Ba1 Er1 O6 Sb1 Sr1 in No. 8 by r2SCAN+rVV10 -> calculated density 7.10 g/cm^3, energy relative to the most stable decomposition products 15 meV/atom